Computed values

Formula  Space group  System  Method  Result
GaAlP2  P-4m2  +1.5% biaxial strain in the (001) plane, other dimensions held  DFT-PBE  mean NN distance 2.406 angstrom; shortest center-to-vertex distance in the Ga coordination polyhedron 2.409 angstrom; maximum first-shell Ga–neighbour separation r_max 2.413 angstrom
ordered W₀.₇₅Mo₀.₂₅Si₂  C2/m, no. 12  (001) in-plane biaxial strain of +3%, no out-of-plane cell relaxation  DFT-PBEsol  mean NN distance 2.614 angstrom; shortest center-to-vertex distance in the Mo coordination polyhedron 2.634 angstrom; maximum first-shell Mo–neighbour separation r_max 2.680 angstrom